| compound | case | method | remark | Arrhenius activation energy of the reaction from the adsorbed state at 250 °C [eV] | log10 of the rate constant from the adsorbed state in s⁻¹ at 250 °C | log10 kr (reverse reaction, kr in s⁻¹) at 250 °C | log10 of the reaction probability at 250 °C |
|---|---|---|---|---|---|---|---|
| methylated amorphous SiO2 (a model of SiOCH), with 2.8 Si-CH3 and 1.4 OH per nm² | reaction O-H* + MoF6 → O-MoF5* + HF, 1.45 nm² cell, gas at 10 Pa | transition-state theory on HSE06-D3(BJ)//r2SCAN+rVV10 | r2SCAN+rVV10 missed its lab check on sticking probabilities; one patch of a glass that a learned potential made; the slab may have a lower form | 0.90 | 2.3 | 2.0 | -8.9 |